Computed values

process SiH3(CF3)(g) + e⁻ → SiH2(CF3)(g) + H⁺(g) + 2e⁻ / B2GP-PLYP-D3(BJ)//ωB97X-D3(BJ) (remark: not checked against measurements) / E_th (thermochemical, 0 K): 17.45 eV
electron-impact cracking of CF3COOH gas to CF3⁺ + HOCO + 2e⁻, parent molecule: trifluoroacetic acid / PBE0-D3(BJ)//ωB97X-D3(BJ) / E_th (thermochemical, 0 K): 12.79 eV
gas-phase ion-pair formation e⁻ + GaH2(OiPr) → GaH2⁻ + OiPr⁺ (rearranged) + e⁻ / ωB97M-V//ωB97X-D3(BJ) (remark: not checked against measurements) / E_th (thermochemical, 0 K): 8.41 eV
gas-phase dissociative electron attachment e⁻ + MoCl(PMe3) → Mo(PMe3) + Cl⁻ / B2GP-PLYP-D3(BJ)//ωB97X-D3(BJ) (remark: not checked against measurements; a ground state's spin is unsure) / E_th (thermochemical, 0 K): 1.58 eV
gas-phase electron-impact dissociative ionization e + TiOBr2 → TiOBr⁺ + Br + 2e / r2SCAN-D4//ωB97X-D3(BJ) (remark: not checked against measurements) / E_th (thermochemical, 0 K): 11.88 eV
gas-phase dissociative ionization e⁻ + ZnEt2(NHMe2) → ZnEt(NHMe2)⁺ + C2H5 + 2 e⁻ / PBE0-D3(BJ)//ωB97X-D3(BJ) (remark: not checked against measurements) / E_th (thermochemical, 0 K): 7.48 eV
gas-phase dissociative ionization e⁻ + Hf(CH2tBu)Cl3 → HfCl3⁺ + CH2tBu + 2 e⁻ / B2GP-PLYP-D3(BJ)//ωB97X-D3(BJ) (remark: not checked against measurements) / E_th (thermochemical, 0 K): 11.07 eV
capture of a free electron by vapor-phase Mo(CO)(NH3) with dissociation to Mo(CO)⁻ + NH3 / CCSD(T)//ωB97X-D3(BJ) (remark: not checked against measurements; a ground state's spin is unsure) / E_th (thermochemical, 0 K): 0.15 eV
the gas-phase ion-pair formation e⁻ + InMe3(CO) → InMe3⁻ + CO⁺ + e⁻ / B2GP-PLYP-D3(BJ)//ωB97X-D3(BJ) (remark: not checked against measurements) / E_th (thermochemical, 0 K): 14.02 eV
the gas-phase dissociative electron attachment e⁻ + BMe2(OAc) → BMe2 + OAc⁻ / ωB97M-V//ωB97X-D3(BJ) (remark: not checked against measurements) / E_th (thermochemical, 0 K): 2.60 eV
the gas-phase dissociative electron attachment e⁻ + ZnEt2(SMe2) → ZnEt(SMe2)⁻ (as loosely held pieces) + C2H5 / B2GP-PLYP-D3(BJ)//ωB97X-D3(BJ) (remark: not checked against measurements) / E_th (thermochemical, 0 K): 2.08 eV
gas-phase dissociative electron attachment e⁻ + Co(CO)(NO)(CNMe) → Co(CO)(NO) + CNMe⁻ (as loosely held pieces), CNMe: methyl isocyanide / B2GP-PLYP-D3(BJ)//ωB97X-D3(BJ) (remark: not checked against measurements) / E_th (thermochemical, 0 K): 1.86 eV
gas-phase ion-pair formation e⁻ + TiCl3(NHMe) → TiCl2(NHMe)⁺ + Cl⁻ + e⁻ / B2GP-PLYP-D3(BJ)//ωB97X-D3(BJ) (remark: not checked against measurements) / E_th (thermochemical, 0 K): 8.32 eV
gas-phase reaction e + Co(CO)(NO)(OH2) → CO⁺ + Co(NO)(OH2) + 2e / PBE0-D3(BJ)//ωB97X-D3(BJ) (remark: not checked against measurements) / E_th (thermochemical, 0 K): 15.53 eV
gas-phase ion-pair formation e⁻ + Co(MeCp)H → CoH⁺ + MeCp⁻ + e⁻ / PBE0-D3(BJ)//ωB97X-D3(BJ) (remark: not checked against measurements) / E_th (thermochemical, 0 K): 9.58 eV
gas-phase electron-impact dissociative ionization e + ZnCl2 → ZnCl⁺ + Cl + 2e / ωB97M-V//ωB97X-D3(BJ) (remark: not checked against measurements) / E_th (thermochemical, 0 K): 13.28 eV